Ni3Hf2 (space group #64); N12; ΔE_f -0.42 eV/atom
Sn2V (space group #180), (0001) face, t_film = 9.7 Å; HSE12; computed bandgap 0.00 eV
RuSr2KO5 (space group #71), (100) face, t_film = 7.7 Å; DFT (PBEsol) (remark: not the ground state; doubtful: the gap is so narrow that the bands may be crossed or inverted); computed bandgap 0.14 eV
tetragonal PtS, In_Pt, 1 out of 16; hybrid DFT (HSE06); computed maximum gap around the Fermi energy 0.889 eV; computed energy gap between occupied and unoccupied states 0.000 eV [lab value: undoped PtS (tetragonal, B17, P42/mmc): optical gap = 0.8 eV (polycrystal)]
Cd3Mg2SSe4 (space group #160); DFT (PBEsol); computed minimum direct band gap 1.012 eV
CuNiLa2Ge4 (space group #5), Pb_Ge (site 2 of 4), 1 out of 16; hybrid DFT (HSE06); ΔE_sub 0.95 eV
CuSnBiSe3 (space group P21/m), neutral Bi vacancy, 24-atom cell; hybrid DFT (HSE06); computed maximum gap around the Fermi energy 0.647 eV; computed energy gap between occupied and unoccupied states 0.000 eV
Sm2CrMoO8 (space group I-4m2); MACE-MPA-0 (machine-learned potential); cell volume per atom 15.3 A^3/atom